Crystal & Symmetry & Case & Theory & Result & experiment \\
\hline
Pb$_3$Y$_4$F$_{18}$ & P$\bar{4}$2$_1$c, #114 & - & DFT-HSE06 & calculated band gap 6.61 eV & - \\
MnP-type nickel monosilicide & - & (012) slab, non-spin-polarized & DFT-r2SCAN & WF 4.67 eV & NiSi (Pnma): work function = 4.7 eV \\
Ge15P8Te4 & Pm-3n & - & r2SCAN+rVV10 & modulus of rigidity (G) 56 GPa; Young's modulus of elasticity 138 GPa & - \\
Rh2NbGa & Fm-3m & - & DFT-r2SCAN & maximum local magnetic moment 0.39 μB; μ_0M_s 0.21 T; unsigned degree of spin polarisation at E$_F$ 14 %; energy by which FM order is favored over the best competing order 6 meV per magnetic atom & - \\
NiCr$_3$Ru$_4$(BO$_3$)$_8$ & P$\bar{1}$, #2 & - & DFT-r2SCAN & ΔE$_f$ -2.06 eV/atom & - \\
CsTa14W2Si16N40 & Amm2 & - & r2SCAN, from the elastic constants & v$_L$ (polycrystal) 4.53 km s⁻¹; polycrystalline transverse sound velocity 2.58 km s⁻¹; θ$_D$ from the elastic constants C$_{ij}$ 154 K & - \\
CaMgTeSe & P2$_1$/m, #11 & - & an optimally tuned hybrid (PBE-based) & tuned short-range Hartree–Fock exchange fraction 38.3 %; ⟨r²⟩ − ⟨r⟩² of the Wannier function used for tuning 3.00 Å² & - \\
ScTi5C4N2 & Pmmm & - & DFT-r2SCAN & ρ$_{calc}$ 4.85 g/cm3; ΔE vs. competing phases 71 meV/atom; total DOS at the Fermi energy 0.16 per eV per atom & - \\